Simulation summary

HSE06 on r²SCAN geometries predicts that an In atom (bonded to 6 O at 2.08 to 2.41 Å) in a-InGaZnO4 (cooling rate 3 K/ps) (defect-free, quenched sample 7) (remark: such values missed their lab check, which had only other elements; a learned potential made the glass) has a ¹¹⁵In nuclear quadrupole coupling constant (C_Q) of -92 MHz.
CCSD(T)//PBE0-D3(BJ) predicts that the gas-phase reaction GaEt3(AsH3) → GaEt3 + AsH3 has a bond dissociation enthalpy at 298 K of 28.6 kJ mol⁻¹.
ωB97M-V//ωB97X-D3(BJ) gives the vapor-phase elimination of atomic H from BHF2 to give BF2 (remark: not checked against measurements) a dissociation energy at 0 K of 4.67 eV.
HSE06 on r²SCAN geometries predicts that SnO2 (P42/mnm) at a substitutional Sb doping level of 8.6×10²⁰/cm³ (3.12% of Sn positions) (periodic array of neutral dopants, at the undoped r2SCAN lattice, no spin-orbit coupling) (remark: not checked against measurements) has an EF − EC (rigid-band approximation, undoped host at the same electron concentration) of 1.130 eV and a DOS(EF) of the pristine host under equivalent rigid-band electron doping of 1.4e+21 per eV per cm³.
r2SCAN predicts that an In atom (neighbours O at 2.11, 2.16, 2.21, 2.24, 2.27 and 2.30 Å; nearest metal Zn at 3.17 Å; 4.74 Å from the defect) at an O vacancy holding one H (charge 0; as H on metal; the missing O was bonded to 3 In and 1 Zn; nearest metals In at 1.8 Å, Zn at 2.1 Å, In at 2.2 Å, In at 2.4 Å and Ga at 3.3 Å) in non-crystalline In–Ga–Zn oxide with [In]:[Ga]:[Zn] = 2:1:1 (remark: not checked against measurements; a learned potential made the glass; it may ionize in a larger cell; this method's Ga and In couplings were 30 to 70% too small in two measured radicals; the isotropic part lacks core polarization; this form is never the stable one in HSE06) has an isotropic hyperfine constant A_iso of ¹¹⁵In of 57.9 MHz, a smallest-magnitude principal value of the ¹¹⁵In hyperfine tensor of 57.3 MHz, a principal ¹¹⁵In hyperfine coupling constant of intermediate magnitude of 57.9 MHz and a ¹¹⁵In HFCC (largest-magnitude principal component) of 58.5 MHz.
rev-vdW-DF2 gives the reaction Si2H6* → SiH3SiH2* + H* on Mo(110) precovered with 7.1 F per nm² (1.12 nm² cell) (remark: this method missed its lab check on clean surfaces' barriers; the layer rearranges into a higher form than its reference, and a lower one may exist; an adsorbate has partly split; an adsorbed state may be short-lived; it may split as it lands; the barrier may be far too high, as the path may not begin at the reactant's lowest pose) an ETS − EIS, with the adsorbed reactant as initial state of 0.42 eV.
HSE06-D3(BJ)//r²SCAN+rVV10 predicts that the reaction Hf(NMe2)4 → Hf(NMe2)3* + NMe2* (Hf(NMe2)4 = tetrakis(dimethylamido)hafnium) on amorphous MoO3 slab with a surface OH density of 4.1 per nm², modeling the native oxide on molybdenum (1.46 nm² cell) (remark: r2SCAN+rVV10 missed its lab check on barriers; from a constrained structure, not a true saddle; one patch of a glass that a learned potential made) has a transition-state energy relative to the separated reactants of -0.81 eV.
PBEsol + Boltzmann transport with a constant mean free path gives VCoB3 (Cmcm) (r2SCAN structure, axes c < a < b) (remark: the same calculation in r2SCAN missed its lab check; the mean Hall coefficient's sign depends on the scattering that is assumed; so anisotropic that a polycrystal's value can lie far from the mean) a weak-field ordinary Hall coefficient at 295 K with the magnetic field along the a axis of -1.16 ×10⁻¹⁰ m³/C, an initial slope dρ_H/dB of the ordinary Hall resistivity for B ∥ b at 295 K (negative if electron-like) of -2.13 ×10⁻¹⁰ m³/C, an initial slope dρ_H/dB of the ordinary Hall resistivity at 295 K for B ∥ c (negative if electron-like) of 1.55 ×10⁻¹⁰ m³/C and an orientation-averaged normal Hall coefficient at 295 K (low field, negative for n-type conduction) of -0.577 ×10⁻¹⁰ m³/C.
ωB97M-V//ωB97X-D3(BJ) gives the gas-phase dissociative ionization e⁻ + Ir(MeCp)(cod) → Ir(MeCp)⁺ + cod + 2 e⁻ (cod: 1,5-cyclooctadiene) (remark: not checked against measurements) a thermochemical threshold at 0 K of 11.40 eV.
rev-vdW-DF2//r²SCAN+rVV10 gives TiN(100) from a bare start, with 2.8 N per nm² substituted, each by 3 Cl (0.71 nm² cell) (remark: a rebuilt layer, which a real surface needn't reach) a WF of 4.83 eV and a work function change relative to the unmodified surface of 1.64 eV.
HSE06 predicts that O interstitial in amorphous In-Ga-Zn-O (In:Ga:Zn = 4:1:1) (at a site where it rests at charge 0 as a peroxide ion, with O bonded to Zn at 2.08 Å, In at 2.16 Å, and O bonded to In at 2.18 Å, In at 2.31 Å, Zn at 2.36 Å, Fermi level at the conduction band minimum, against ½O2) (remark: a learned potential made the glass; not checked against measurements, and a related check on crystals missed; a single hole may be bound too weakly; one site in one model) has a formation energy of the defect in the -1 charge state of 0.59 eV.
r²SCAN + T-matrix and Boltzmann transport predicts that Mn on Ge's site in zinc-blende GeSi (F-43m) (ordered model, neutral, 3 unpaired electrons, 1e20 defects/cm³) (remark: this method missed its lab check; leaves out scattering by the defect's spin or reorientation; rough, as its electronic state depends on the k-points; the real, disordered material conducts heat much less well) has a κ_lat(200 K) of 36.1 W/m·K, a κ_lat(400 K) of 24.3 W/m·K and a κ_lat(600 K) of 19.4 W/m·K.